Computed values

With DFT (PBEsol), we obtain for 4H-zinc sulfide (P63mc before relaxation) a bulk modulus of 79 GPa. In the lab, ZnS (phase not stated) shows a bulk modulus of 80.41 GPa (273 K). With rev-vdW-DF2, we obtain for L12 SnPd3 (space group Pm-3m) (constrained to the Pd3Pb lattice) a G_H of 45.01 GPa, a Young's modulus (Voigt–Reuss–Hill average) of 119.3 GPa, a c11 of 161.6 GPa, a c12 of 90.53 GPa, a c44 of 52.71 GPa and a ν_H of 0.326. Calculations on WGe2Ru (space group Fm-3m) with DFT (PBEsol) yield a D(E) averaged from about 0.2 eV below to about 0.2 eV above E_F of 1.115 states/eV per atom, an average electron speed at the Fermi level of 3.582 10⁵ m/s, a G_H of 50.34 GPa, a Young's modulus (Voigt–Reuss–Hill average) of 140.6 GPa, a c11 of 332.2 GPa and a c12 of 172.9 GPa. With DFT (PBE), we obtain for Rb4Br3F (space group Pm-3m) a volume per atom of 39.7 Å³ per atom. Calculations on AlNiCoTa (space group P4mm) with SevenNet-0 (machine-learned potential) yield a min. optical phonon freq. at Γ (imag. as negative) of 107.0 cm⁻¹. Calculations on Zn2MgS2Te (space group P3m1) (constrained to the CdZn2S2Te lattice) with HSE06 hybrid DFT yield a theoretical energy band gap of 1.44 eV. Calculations on potassium tetrabromoplatinate(II) (space group P4/mmm) with HSE06@PBE yield a theoretical energy band gap of 2.74 eV. With PET-OMAD-S (machine-learned potential), we obtain for NbTa3C4 (space group Pm-3m) a polycrystalline shear wave velocity of 3.391 km/s and a Debye temperature from elastic constants of 506.8 K.